| Compound | Symmetry | Method | Formation energy [eV per atom] |
|---|---|---|---|
| CaGaH5 | F-43m | PET-OMAD-S+D3(BJ) (machine-learned potential) | -0.19 |